First-principles data

When Ti2CO (I41/amd) is calculated with DFT (r2SCAN), the interband ε2 at 0.5 eV is 21, the interband ε2 at 0.75 eV is 27, the interband ε2 at 1 eV is 21, the interband ε2 at 1.25 eV is 17, the interband ε2 at 1.5 eV is 13 and the interband ε2 at 2 eV is 9.0. We ran DFT (r2SCAN) on V12P7 (P-6) and found that its interband ε2 at 0.5 eV is 85, its interband ε2 at 0.75 eV is 76, its interband ε2 at 1 eV is 54, its interband ε2 at 1.25 eV is 44, its interband ε2 at 1.5 eV is 37 and its interband ε2 at 2 eV is 28. We ran DFT (r2SCAN) on LaNi4Zn (P-6m2, No. 187) and found that its interband ε2 at 3 eV is 12 and its interband ε2 at 5 eV is 7.3. When Rh3PtSi2 (Pmc21, No. 26) is calculated with DFT (r2SCAN), the interband ε2 at 3 eV is 13 and the interband ε2 at 5 eV is 8.2. When Ca3Ag4Ga2 (C2/m) is calculated with DFT (r2SCAN), the interband ε2 at 3 eV is 3.7 and the interband ε2 at 5 eV is 4.4. We ran DFT (r2SCAN) on Cu3Sn (R-3m) and found that its interband ε2 at 3 eV is 10 and its interband ε2 at 5 eV is 6.7. When ThFe4Al8 (I4/mmm) is calculated with DFT (r2SCAN), the interband ε2 at 3 eV is 18 and the interband ε2 at 5 eV is 11. We ran DFT (r2SCAN) on TiPdBi (I4/mmm, No. 139) and found that its interband ε2 at 3 eV is 14 and its interband ε2 at 5 eV is 10. When VWMoCr (F-43m, No. 216) is calculated with DFT (r2SCAN), the interband ε2 at 0.5 eV is 64, the interband ε2 at 0.75 eV is 31, the interband ε2 at 1 eV is 27, the interband ε2 at 1.25 eV is 31, the interband ε2 at 1.5 eV is 36 and the interband ε2 at 2 eV is 32. When Mg5Rh2Ag (Pbam, No. 55) is calculated with DFT (r2SCAN), the interband ε2 at 3 eV is 13 and the interband ε2 at 5 eV is 3.7. We ran DFT (r2SCAN) on Sr2RhIr3Ga4 (P-4m2, No. 115) and found that its interband ε2 at 0.5 eV is 63, its interband ε2 at 0.75 eV is 37, its interband ε2 at 1 eV is 29, its interband ε2 at 1.25 eV is 25, its interband ε2 at 1.5 eV is 28 and its interband ε2 at 2 eV is 23. We ran DFT (r2SCAN) on Ca3PtGa3 (C2/m, No. 12) and found that its interband ε2 at 3 eV is 7.9 and its interband ε2 at 5 eV is 6.1. When NbNiAu (P-6m2, No. 187) is calculated with DFT (r2SCAN), the interband ε2 at 0.5 eV is 30, the interband ε2 at 0.75 eV is 27, the interband ε2 at 1 eV is 24, the interband ε2 at 1.25 eV is 21, the interband ε2 at 1.5 eV is 25 and the interband ε2 at 2 eV is 36. When Ba2AgTe (Cmcm) is calculated with r2SCAN+rVV10, the interband ε2 at 0.5 eV is 11, the interband ε2 at 0.75 eV is 6.1, the interband ε2 at 1 eV is 5.5, the interband ε2 at 1.25 eV is 6.2, the interband ε2 at 1.5 eV is 5.2 and the interband ε2 at 2 eV is 5.4. When Ba2Ag4Au3In (P-4m2) is calculated with DFT (r2SCAN), the interband ε2 at 0.5 eV is 82, the interband ε2 at 0.75 eV is 54, the interband ε2 at 1 eV is 41, the interband ε2 at 1.25 eV is 26, the interband ε2 at 1.5 eV is 19 and the interband ε2 at 2 eV is 8.6. When Ba3Pd3Au2 (Cmcm) is calculated with DFT (r2SCAN), the interband ε2 at 3 eV is 9.7 and the interband ε2 at 5 eV is 4.2. When CaAu7Zn5 (Imm2) is calculated with DFT (r2SCAN), the interband ε2 at 3 eV is 5.7 and the interband ε2 at 5 eV is 5.2. When IrPt2Cu (Cmmm, No. 65) is calculated with DFT (r2SCAN), the interband ε2 at 3 eV is 14 and the interband ε2 at 5 eV is 5.5. We ran DFT (r2SCAN) on SrPtSn2Ge (I4mm, No. 107) and found that its interband ε2 at 3 eV is 15 and its interband ε2 at 5 eV is 6.2. When Hf4AuGa3 (Pmm2, No. 25) is calculated with DFT (r2SCAN), the interband ε2 at 0.5 eV is 55, the interband ε2 at 0.75 eV is 46, the interband ε2 at 1 eV is 33, the interband ε2 at 1.25 eV is 24, the interband ε2 at 1.5 eV is 18 and the interband ε2 at 2 eV is 14. We ran DFT (r2SCAN) on ZrNiRhIr (Pmmm) and found that its interband ε2 at 0.5 eV is 33, its interband ε2 at 0.75 eV is 41, its interband ε2 at 1 eV is 40, its interband ε2 at 1.25 eV is 34, its interband ε2 at 1.5 eV is 24 and its interband ε2 at 2 eV is 22. We ran DFT (r2SCAN) on Ti3SnO (Cmcm, No. 63) and found that its interband ε2 at 3 eV is 13 and its interband ε2 at 5 eV is 8.1. We ran DFT (r2SCAN) on BaAg (Cmcm) and found that its interband ε2 at 0.5 eV is 26, its interband ε2 at 0.75 eV is 26, its interband ε2 at 1 eV is 26, its interband ε2 at 1.25 eV is 22, its interband ε2 at 1.5 eV is 13 and its interband ε2 at 2 eV is 8.0. When Sc2CuAuC (P4/mmm, No. 123) is calculated with DFT (r2SCAN), the interband ε2 at 3 eV is 8.0 and the interband ε2 at 5 eV is 6.8.